DFT results

NiPdAg3 (space group P2/m, #10), external pressure of 4 GPa by HSE06 -> total magnetic moment per atom 0.20 Bohr magnetons per atom
Sn8AuAg (space group C222, #21), under biaxial strain of +2% in the (100) plane, other dimensions fixed by PBEsol (remark: without LO-TO splitting) -> ω_max(Γ) 134 cm⁻¹
CaMgInZn3 (space group I4/mmm) by HSE06 (remark: doubtful) -> mean density of states in a window of roughly ±0.4 eV centred on E_F 0.270 states/eV per atom
SnCo2Si2 (space group P-3m1, #164), same cell size and shape as Co2AlSi2 by rSCAN -> mean density of states in a window of roughly ±0.2 eV centred on E_F 0.328 states/eV per atom
Cu2CdSiTe2S2 (space group Fmm2) by MACE-MPA-0+D3(BJ) (machine-learned potential) -> bulk modulus K 63 GPa
RuLa2Ca2 (space group P4/mmm, #123) by r2SCAN+rVV10 -> mean density of states in a window of roughly ±0.2 eV centred on E_F 0.885 states/eV per atom
ZnCoSr2O2Se2 (space group P3m1, #156) by LDA (remark: not the ground state) -> total magnetic moment per atom 0.36 Bohr magnetons per atom
ZnHg2Be2S5 (space group I-4m2, #119), uniaxially strained by -1.2% along [110] by PBEsol -> strain energy per atom 0.487 meV atom⁻¹, applied uniaxial stress (σ > 0 for tension) -0.670 GPa
Ti2SiC (space group P4/mmm, #123), uniaxially strained by -1% along [100] by SevenNet-l3i5 (machine-learned potential) -> strain energy per atom 0.557 meV atom⁻¹, applied uniaxial stress (σ > 0 for tension) -1.310 GPa
strontium dioxide (SrO2) (space group Cmcm, #63), uniaxially strained by -3% along [100] by LDA -> strain energy per atom 0.630 meV atom⁻¹, applied uniaxial stress (σ > 0 for tension) -0.357 GPa
Mg5TeSe4 (space group Immm) by MACE-MPA-0 (machine-learned potential) (remark: without LO-TO splitting) -> ω_max(Γ) 292 cm⁻¹
Ga2MgSe3Te (space group P1, #1) by PBEsol -> calculated direct band gap 1.622 eV
CdCu2GeS2Te2 (space group C2, #5) by DD-r2SCANH -> calculated bandgap energy 1.00 eV
NaCa2AlS4 (space group I-42m) by HSE06 (remark: doubtful: it relaxed to a cell whose proportions differ from the given one's by over 8%) -> calculated direct band gap 4.527 eV, harmonic mean of the directional hole effective masses 2.692 m_0, Hill-averaged shear modulus G_H 7.61 GPa, Hill Young's modulus E_H 20.93 GPa, elastic tensor component C11 68.66 GPa, elastic tensor component C12 29.94 GPa
ordered Mg0.5Zn0.5Te (space group P-4m2, #115), uniaxially strained by +1.2% along [001] by LDA -> cell volume per atom 29.7 Å3/atom
aluminum orthotantalate (AlTaO4) (space group F-43m, #216), same cell size and shape as AlVO4 by PET-OMAD-S (machine-learned potential) -> lowest q = 0 optical phonon frequency ν_opt (minus sign if imaginary) -218.0 cm⁻¹